Calculated properties

1. antiperovskite Fe₃AlC: AM05 total magnetic moment per atom 0.32 μ_B/atom
2. Zr₈Co₃Cu [#21]: PBE largest atomic spin magnetic moment 0.000 μB
3. Sc₂O₃ [#12], -3.6% uniaxial deformation along [001]: PBEsol (remark: doubtful) m_h* (harmonic average over directions) 2.945 m₀
4. YNbO4 [P21]: PBEsol m_h* (harmonic average over directions) 1.906 m₀
5. ordered Ge₀.₁₂₅Si₀.₈₇₅ [#6], -1.2% uniaxial deformation along [001]: PBEsol softest optical mode frequency at q = 0 (negative if unstable) 75.02 cm^-1
6. ordered Sn₀.₂Si₀.₃Ge₀.₅ [#119]: PBEsol lattice constant a 4.071 Å, cell length c 28.88 Å, D_calc 4.753 g cm⁻³, mean nearest-neighbour (NN) spacing 2.478 Å
7. LaZn₃PAs₂ [#187]: PBE (remark: doubtful: it includes the strain energy of another functional's geometry) ΔE_f -0.32 eV per atom
8. KVW2O9 [Cmmm]: r²SCAN calculated gap between occupied and unoccupied bands at the sampled k-points (may overestimate the band gap, reported as 0 below 0.1 eV) 0.37 eV
9. vacancy-ordered double perovskite Cs₂PdI₆: B3LYP calculated smallest valence-to-conduction band gap at the same k-point 0.980 eV
10. GeSiN₂O [#8], +0.5% uniaxial deformation along [100]: PBEsol (remark: doubtful) m_h* (harmonic average over directions) 2.976 m₀
11. Ga2AlP2As [P3m1]: PBEsol calculated smallest valence-to-conduction band gap at the same k-point 1.415 eV
12. GdCo₄B₄ [#137]: PBE density of states N(E) averaged over approximately E_F ± 0.4 eV 0.624 states/eV per atom, degree of spin polarisation around E_F -0.71 %, largest atomic spin magnetic moment 6.764 μB